[PBE0-D3(BJ)] gas-phase reaction Se(NEtMe)2 + H2O → Se(NEtMe)(OH) + HNEtMe (remark: not checked against measurements): reaction enthalpy at 298 K = 23.3 kJ/mol, ΔS of reaction at T = 298 K and p = 1 bar = 35 J/(mol K)